Computed values

HSE06 run on monoclinic HfO2 in P21/c, Lu on Hf's site next to a vacancy of O, charge 0, spin 1/2, on the O site with 3 Hf at a mean 2.08 Å, about C1 symmetry, nucleus: Hf with 7 O at 2.04 to 2.25 Å, 3.38 Å from the atom with the most spin (remark: hardly checked against measurements for such a metal; the orbital term is left out, and may be large; the isotropic part lacks core polarization) finished: smallest-magnitude principal value of the ¹⁷⁷Hf hyperfine tensor = 15.6 MHz, ¹⁷⁷Hf A-tensor eigenvalue of intermediate magnitude = 16.2 MHz, largest-magnitude principal value of the ¹⁷⁷Hf hyperfine tensor = 17.2 MHz